First-principles data

Within CCSD(T)//ωB97X-D3(BJ), Br⁻ formation from gas-phase PdBr by electron attachment with loss of atomic Pd (remark: not checked against measurements) is found to have a thermochemical threshold at 0 K of -0.85 eV. Within ωB97M-V/SMD//B3LYP-D4, splitting of Si(OSiH3)(CH3)2–OSiH3 (a cluster mimicking low-k organosilica) at the Si–O bond by HF2⁻ under aqueous conditions (1 M etchant, 3 more waters treated explicitly, associative channel) (remark: this method missed its lab check) is found to have a ΔG of the reactant complex vs. separated reactants (25 °C) of 32.3 kJ/mol, a free energy of the Si–F bond-forming transition state TS1 relative to the isolated reactants at 25 °C of 79.5 kJ/mol, a free energy of the adduct intermediate relative to the isolated reactants at 25 °C of 55.5 kJ/mol, a free energy of the second transition state (Si–O bond breaking and hydrogen transfer) with respect to the isolated reactants at 25 °C of 69.0 kJ/mol and a Gibbs free energy change from the separated reactants to the product complex at 25 °C of 30.5 kJ/mol.